DFT results

When an O atom (bonded to 2 In and 1 Ga; 3.54 Å from the defect) at an O vacancy (charge 0; the missing O was bonded to 1 In and 2 Ga; nearest metals Ga at 2.0 Å, In at 2.0 Å, Ga at 2.7 Å, Ga at 3.2 Å and In at 3.5 Å) in amorphous In-Ga oxide (In:Ga = 3:1) is calculated with DFT (r2SCAN) (remark: such values missed their lab check; a learned potential made the glass), the oxygen-17 quadrupolar coupling C_Q is 5.18 MHz and the η (EFG) is 0.35.
We ran PBEsol ΔSCF on r2SCAN+rVV10 geometries on an F atom (in F4Mo; bonded to Mo; one of 3 alike) of reacted MoF6 (split into F4Mo (on Mo and O) and 2 × F (on Mo)) on Mo(110), with half a layer of O in threefold hollows (2×1) (coverage 0.89 per nm²) (remark: not checked against measurements; other products may be lower) and found that its F 1s CLS vs. Mo-bonded F in gas-phase MoF6 (WF of the adsorbate-free surface added) is -4.07 eV.
When the gas-phase dissociative electron attachment e⁻ + InCl2(StBu) → InCl2⁻ + StBu is calculated with PBE0-D3(BJ)//ωB97X-D3(BJ) (remark: not checked against measurements), the 0 K thermochemical threshold energy is -0.37 eV.
When the homogeneous gas reaction in which HfF4 and AlH(CH3)2 swap ligands to yield HfHF3 and Al(CH3)2F is calculated with collision-limit rate theory on CCSD(T)//ωB97X-D3(BJ) (remark: not checked against measurements; no saddle was found, and the real rate may be far lower; one step's saddle wasn't found in DFT; the pair may be trapped as a complex), the upper bound on log10 k_HPL at 100 °C (k in cm³/molecule/s) is -11.3, the upper bound on log10 k_HPL at 200 °C (k in cm³/molecule/s) is -10.7, the upper bound on log10 k_HPL at 300 °C (k in cm³/molecule/s) is -10.4 and the upper bound on log10 k_HPL at 400 °C (k in cm³/molecule/s) is -10.1.
We ran transition-state theory on r2SCAN+rVV10 (no better than guessing on published processes) on the initial uptake of MoCl5 after the inhibitor 3-hexyne (100 Pa; a full layer wherever it stays) on clean Mo(110) compared with amorphous SiO2 with an OH density of 4.1 nm⁻² (precursor gas at 10 Pa) (remark: this method missed its lab check on sticking probabilities; first steps on ideal surfaces, not a film's selectivity; one patch of a glass that a learned potential made; the slab has a lower form; this approach missed its lab check on selectivity; uptake on Mo(110) is rough; uptake on SiO2 may be too low) and found that its decadic logarithm of the uptake rate ratio r(Mo(110))/r(SiO2) at 250 °C is 1.0.
When CH3CH* -> CH2CH* + H* on IrSi(011) with Si termination, in the b < a < c setting is calculated with rev-vdW-DF2 (remark: this method missed its lab check), the activation energy (Ea) relative to the adsorbed reactant state is 1.07 eV.
We ran r2SCAN molecular dynamics on one impact of a neutral 15 eV Ar atom on bare Ru(0001) (incident along the normal, aimed at a point 0.1 Å from the middle of the widest gap between the top atoms, on a line that passes 1.46 Å from Ru at the top and 1.58 Å from Ru at the top, slab at 0 K, depths below the host's highest atom, negative above it) (remark: one trajectory, not a mean) and found that its ΔE_pot at 1.3 fs is -0.03 eV, its ΔE_pot at 8.9 fs is 0.00 eV, its ΔE_pot at 16.6 fs is 0.33 eV, its ΔE_pot at 24.4 fs is 1.68 eV, its ΔE_pot at 33.1 fs is 6.07 eV and its ΔE_pot at 39.9 fs is 10.75 eV.
When the gas-phase reaction SnCl3(StBu) → SnCl3(SH) + Me2C=CH2 is calculated with PBE0-D3(BJ), the magnitude of the imaginary vibrational frequency at the first-order saddle point is 556 cm-1, the d(C-H) of the breaking bond in the transition state is 1.161 angstrom, the d(S-C) of the breaking bond in the transition state is 3.100 angstrom and the TS S-H bond distance (bond being made) is 2.172 angstrom.